Computed values

Q: What does DFT-HSE06 give for Cu2Fe5(PO4)6 (space group P-1, #2)?
A: The theoretical bandgap is 1.61 eV.